{"compound": "Co5In6", "space_group": "Immm", "method": "r²SCAN", "density of electronic states at εF [per eV per atom]": 0.41}
{"compound": "CeCl8InK2", "space_group": "P2/m", "method": "HSE06", "size of the largest magnetic moment inside any cerium atomic sphere [Bohr magnetons]": 0.98}
{"compound": "CaCeN2", "space_group": "I41/amd", "method": "HSE06", "calculated smallest direct gap [eV]": 2.24, "calculated band gap including spin-orbit coupling [eV]": 1.99}
{"compound": "C16H8F4N2", "space_group": "C2/c", "method": "HSE06", "calculated smallest direct gap [eV]": 4.13, "calculated band gap including spin-orbit coupling [eV]": 4.13}
{"compound": "MgPtGe", "space_group": "F-43m", "method": "r²SCAN", "density of electronic states at εF [per eV per atom]": 0.43}
{"compound": "C13H16O2", "space_group": "P21", "method": "r2SCAN+rVV10 shifted to the HSE06 gap", "RI at 589 nm (vibration direction 18° from a)": 1.62, "refractive index at 589 nm for light polarized along b": 1.63, "index of refraction at 589 nm for light polarized 37° from the c-axis": 1.79}
{"compound": "CGeNbV", "space_group": "P-3m1", "method": "r²SCAN", "ħω_p [eV]": 4.30, "rms Fermi velocity ⟨v_F²⟩^(1/2) [×10⁵ m/s]": 4.23, "bulk resistivity × electron mean free path [×10⁻¹⁶ Ω m²]": 13.3, "lowest plasma frequency ωp [eV]": 3.72, "maximum plasma frequency [eV]": 4.56, "figure of merit ρλ along the optimal transport axis [×10⁻¹⁶ Ω m²]": 11.9}
{"compound": "GdIrGe", "space_group": "Pnma", "method": "r²SCAN", "Gd 5d contribution to N(EF) in states per eV per Gd atom": 0.41, "Gd 4f contribution to N(EF) in states per eV per Gd atom": 0.029, "Ir 5d contribution to N(EF) in states per eV per Ir atom": 0.36, "Ge 4s contribution to N(EF) in states per eV per Ge atom": 0.031, "Ge 4p contribution to N(EF) in states per eV per Ge atom": 0.25}
{"compound": "LaPtSn3", "space_group": "P21/m", "method": "r²SCAN", "unscreened free-electron (Drude) plasma energy [eV]": 3.69, "minimum unscreened plasma energy over polarizations [eV]": 2.59, "energy of the lowest-lying plasmon [eV]": 12.73, "−ε1/ε2 at 633 nm": 0.01, "solar energy absorption of an opaque layer [%]": 40, "visible transmittance T_vis at a film thickness of 10 nm [%]": 16}
{"compound": "CsLiNpSe3", "space_group": "Cmcm", "method": "r2SCAN+rVV10", "enthalpy of formation [eV per atom]": -1.63}
{"compound": "GaHf4Pd", "space_group": "P4/mcc", "method": "r²SCAN", "Pd quadrupolar coupling constant CQ (absolute value) [MHz]": 91.9, "maximum palladium nuclear quadrupole resonance (NQR) frequency [MHz]": 27.6, "EFG tensor eigenvalue Vzz for Ga [×10²¹ V/m²]": 7.30, "gallium electric field gradient (EFG) asymmetry parameter": 0.00, "Ga quadrupolar coupling constant CQ (absolute value) [MHz]": 30.2, "maximum gallium nuclear quadrupole resonance (NQR) frequency [MHz]": 15.1}
{"compound": "ZnTiO3", "space_group": "P-1", "method": "r²SCAN", "energy separation between the two highest valence bands [eV]": 0.01}
{"compound": "BaBr8MgSr2", "space_group": "P2/m", "method": "r2SCAN+rVV10 shifted to the HSE06 gap", "optical absorption edge at 1 μm⁻¹ (direct transitions only) [eV]": 5.31, "calculated absorption onset relative to the band gap [eV]": 0.20, "optical absorption edge at 10 μm⁻¹ (direct transitions only) [eV]": 6.16, "direct contribution to the absorption coefficient at 589 nm [per μm]": 0.00, "ideal solar conversion efficiency of a 0.5 micron thick PV cell without phonon-assisted absorption [%]": 0.0}
{"compound": "AgAu", "space_group": "I41/amd", "method": "r²SCAN", "G-modulus [GPa]": 29.2, "modulus of elasticity in tension [GPa]": 81.4, "Poisson's coefficient ν": 0.39, "density ρ [g cm⁻³]": 14.5, "bulk modulus under hydrostatic loading [GPa]": 127, "A^U": 0.97}
{"compound": "CuAl6(PO4)4(OH)8·4H2O", "space_group": "P-1", "method": "r2SCAN+U", "net spin moment [μB/atom]": 0.02}
{"compound": "Ca3MnN8Ta3", "space_group": "R-3m", "method": "r²SCAN", "G-modulus [GPa]": 135, "modulus of elasticity in tension [GPa]": 325, "Poisson's coefficient ν": 0.21, "density ρ [g cm⁻³]": 7.45, "bulk modulus under hydrostatic loading [GPa]": 185, "A^U": 0.26}
{"compound": "Cs2H4Mg", "space_group": "I4/mmm", "method": "r²SCAN", "hole effective mass in the ab plane [m0]": 1.3, "hole effective mass along c [m0]": 1.1}
{"compound": "HfRhSr", "space_group": "P4/nmm", "method": "r²SCAN", "cell volume per atom [A^3/atom]": 27.5}
{"compound": "ScMgPd2Al4", "space_group": "Amm2", "method": "r²SCAN", "scandium 3d occupation number per atom": 1.8, "Sc 3d-band center vs. EF (occupied states) [eV]": -2.00, "palladium 4d occupation number per atom": 9.3, "Pd 4d-band center vs. EF (occupied states) [eV]": -4.22, "aluminum 3p occupation number per atom": 2.4, "Al 3p-band center vs. EF (occupied states) [eV]": -3.19}
{"compound": "LaO12Sr3Ta3", "space_group": "R3m", "method": "r2SCAN shifted to the HSE06 gap", "optical absorption edge at 1 μm⁻¹ (direct transitions only) [eV]": 5.13, "calculated absorption onset relative to the band gap [eV]": 0.35, "optical absorption edge at 10 μm⁻¹ (direct transitions only) [eV]": 5.46, "direct contribution to the absorption coefficient at 589 nm [per μm]": 0.00, "ideal solar conversion efficiency of a 0.5 micron thick PV cell without phonon-assisted absorption [%]": 0.0}
{"compound": "Pa2SeCl8", "space_group": "C2/m", "method": "r2SCAN+rVV10", "cell volume per atom [A^3/atom]": 33.8}
{"compound": "V3CSb", "space_group": "Cmcm", "system": "121Sb Mössbauer spectrum", "method": "r²SCAN", "chemical isomer shift of antimony with respect to InSb [mm/s]": 1.85, "quadrupole coupling eQV_zz at the Sb site [mm/s]": -7.92, "EFG tensor eigenvalue Vzz for Sb [×10²¹ V/m²]": 18.1, "antimony electric field gradient (EFG) asymmetry parameter": 0.46}
{"compound": "BaRuY3", "space_group": "Pmma", "method": "r²SCAN", "net spin moment [μB/atom]": 0.12}
{"compound": "Ni6SnTa", "space_group": "P4/mmm", "method": "r²SCAN", "ε2 at 3 eV excluding the intraband (Drude) term": 18, "ε2 at 5 eV excluding the intraband (Drude) term": 9.0}